1. diamond cubic Si (Fd-3m), Y on Si's site, in its lowest form at each charge: HSE06 hybrid DFT relaxation volume in charge state +1 with the Fermi level at the valence band maximum 10.7 Å³, charge-state +1 relaxation volume, Fermi level pinned to the conduction band edge 7.8 Å³, minimum dE_f/dε over defect orientations for biaxial tensile strain in the (001) plane, q = +1, E_F at the VBM -150 meV/%, max. slope of formation energy vs. (001) biaxial tensile strain across orientational variants of the defect, q = +1, E_F = VBM -48 meV/%, minimum ∂E_form/∂ε over orientations, uniaxial tension along [110] with lateral relaxation, charge state +1, Fermi level at E_v -96 meV/%, maximum strain derivative of the defect formation energy over orientations, uniaxial tension along [110], charge state +1, Fermi level at the VBM -23 meV/%
2. rock-salt polymorph of MgO, (111) film at -1% biaxial strain, space group R-3m, pseudocubic axes a ≤ b ≤ c: DFT-LDA (remark: the same calculation in PBEsol on the r2SCAN+rVV10 structure missed its lab check) ε_∞ along a 3.09, ε_∞ along b 3.09, high-frequency dielectric constant along c 3.09